Crystal  Space group  System  Method  Result
GeSnTe2  Pm  -  r2SCAN+rVV10  average volume per atom 30.1 Å3/atom
NaIn3  Pm-3m  -  r2SCAN meta-GGA  E_f -0.16 eV atom⁻¹
IrPdS5Zn2  C2  -  r2SCAN+rVV10  average volume per atom 18.1 Å3/atom
Cd4MnFe4Al6S20  I-42m  -  HSE06 hybrid DFT  theoretical E_g 1.66 eV
MgZn2-type Ni2U  -  -  r2SCAN meta-GGA  bulk modulus B 147 GPa
Co2CuSe3  R3m  non-spin-polarized  r2SCAN+rVV10  E_f -0.14 eV atom⁻¹
Nb7Se12Te4Ti2W  P-6m2  -  r2SCAN meta-GGA  site magnetic moment (max.) 0.84 μB; μ_0M_s 0.00 T; absolute value of the spin polarization at E_F 0.00 %; min(E_non-FM) − E_FM -81 meV per magnetic atom
Ca4Mg3FeSi8O24  P1  -  r2SCAN+U  bulk modulus B 115 GPa
La2O9Re3  P-3c1  -  HSE06 hybrid DFT  theoretical E_g 2.48 eV
Ni2O5ZnZr  P3  -  r2SCAN+U  site magnetic moment (max.) 1.67 μB; μ_0M_s 0.00 T; min(E_non-FM) − E_FM -52 meV per magnetic atom
BLi2Mg2Rh2  I4/mmm  -  r2SCAN meta-GGA  average volume per atom 16.8 Å3/atom
InNbO3  P-1  -  r2SCAN meta-GGA  net spin moment 0.00 μB per atom